Computed values

CrCo [Pm-3m] (on the lattice of CrAl) was studied in r²SCAN-L, where its electronic DOS in a window of about ±0.4 eV centered on the Fermi energy equals 1.401 states/eV per atom, its spin polarisation near the Fermi level equals -23.95 % and its maximum local spin moment equals 2.959 Bohr magnetons. Within PBEsol, hexagonal Laves phase Os2Y ((0001) in-plane biaxial strain of +3.6%, no out-of-plane cell relaxation) is found to have an electronic DOS in a window of about ±0.4 eV centered on the Fermi energy of 1.047 states/eV per atom, an energy difference ΔE with respect to the unstrained lattice of 66.18 meV per atom and a ⟨σ∥⟩ (tension positive) of 15.24 GPa.